Crystal  System  Functional  Remark  Trap energy E_T − E_V for the +2/+1 transition, with E_V of 4H-SiC [eV]  Trap energy E_T − E_V for the 0/-1 transition, with E_V of 4H-SiC [eV]
O_i near the SiO₂/4H-SiC interface on the polar c-plane faces  4.9 Å into 4H-SiC from interface 2, C face (0001̄) of 4H-SiC against SiO₂, bonded to 1 C + 2 Si at charge +2 and to 3 Si at charge -2  HISS  one site in one model; one charge is only metastable; the same calculation in HSE06 missed its lab check  -0.25  3.90